FeAl3Si2 in I4cm, neutral Al vacancy (V_Al) (9-fold site), 24-atom cell, chemical potentials of the pure elements / SevenNet-l3i5 (machine-learned potential) / ΔE_f 0.7 eV